When a surface Au atom (bonded to 9 Au, and to Cl of the adsorbate; level with the adsorbate-free surface's top heavy atom; one of 3 alike) beside the adsorbed product of the step SiH2Cl2 → SiH2Cl* + Cl* on bare Au(111) slab (adsorbate coverage of 0.86 per nm²) is calculated with RPBE ΔSCF on r2SCAN+rVV10 geometries (remark: its lab check passed, but had no case like this; the real surface's full reconstruction is left out; the product may have lower forms), the core-level Au 4f7/2 binding energy (from the Fermi level, calibrated to one measured line) is 83.55 eV and the core-level Au 4f7/2 binding-energy shift (relative to the substrate's own line) is -0.39 eV.